phosphorus on the silicon site near the Si₃N₄/silicon(001) interface (1.2 Å into the Si from interface 1) was studied in HISS (remark: one site in one model; shallow levels aren't counted), where its stable charge across the gap of Si equals 1 e.
Within hybrid DFT (HSE06), interstitial O near the interface of HfO2/SiO2 on Si(110) (2.3 Å into the amorphous HfO2 from interface 3, the second interface of SiO2 with HfO2, bonded to 3 Hf + 1 O at charge 0, bonded to 2 Hf at charge -2) (remark: one site in one model; shallow levels aren't counted) is found to have a stable charge across the gap of Si of -2 e.
Within HISS, a Si dangling bond (backed by three O) with added OH near the interface of SiO2 on Si(001) (model 2) (2.6 Å into the amorphous SiO2 from interface 1) (remark: one site in one model; shallow levels aren't counted; a lower structure may be missing; its depth differs with its charge) is found to have a stable charge across the gap of Si of 0.00 e.
H interstitial near the HfO₂–Si(001) interface (0.2 Å into the Si from interface 1, the upper (001) face of Si against HfO2, bonded to 1 O at charge +1, bonded to 2 Hf at charge -1) was studied in HISS (remark: one site in one model; shallow levels aren't counted; its depth differs with its charge), where its stable charge across the gap of Si equals 1 e.
a V_Si(H)_4 complex in the near-interface region of Si₄O₅N₂ on Si(001) (3.4 Å into the Si from interface 1) was studied in DFT (r2SCAN) (remark: one site in one model; shallow levels aren't counted), where its stable charge across the gap of Si equals 0.00 e.